First-principles data

SevenNet-0 (machine-learned potential) gives Ca5Au4Al in P4/mmm (remark: without LO-TO splitting) a maximum zone-center phonon frequency (no LO-TO splitting) of 185 cm-1.
v2-sregTM gives Hf2CrIr2CuGa2 in P-4m2 an electronic density of states near the Fermi level (within about 0.2 eV) of 0.434 states/eV per atom, a spin polarization near the Fermi level of -36.82 % and a highest spin magnetic moment among all atomic sites of 1.904 μ_B.